{"compound": "trigonal FOY", "system": "S replacing O (S_O), with the pure elements as reservoirs", "method": "hybrid DFT (HSE06)", "remark": "not checked against measurements", "formation energy with Fermi level at valence band top (charge -3) [eV]": 23.18}
{"compound": "ferroelectric LiNbO₃", "system": "Cr at an interstitial site (Crᵢ), in the growth that favours it most, with chemical potentials relative to the elements of -0.8 eV for Cr", "method": "r2SCAN with HSE06 band edges", "remark": "a lower state may be missing; the guest may have taken a host atom's site; not checked against measurements", "formation energy with Fermi level at valence band top (charge +3) [eV]": -10.49, "formation energy with Fermi level in mid gap [eV]": -2.95}